Computed values

At the r2SCAN level, tetragonal Pt$_{4}$NiHg [P4/mmm] (remark: doubtful) shows a spin polarization near E$_{F}$ of -27.04 %. According to r²SCAN+rVV10, Ta2ReS4Se2 [P3m1] (remark: doubtful: the run may have ended in a false, metastable or unconverged electronic or spin state) has a spin polarization near E$_{F}$ of -47.17 %. At the rVV10 level, orthorhombic VNb$_{2}$WSe$_{8}$ [Pmm2] (remark: doubtful) shows a spin polarization near E$_{F}$ of -11.93 %. According to HSE06, monoclinic MoSn$_{2}$S$_{2}$Se$_{4}$ [C2/m] (remark: doubtful) has a spin polarization near E$_{F}$ of 88.25 %.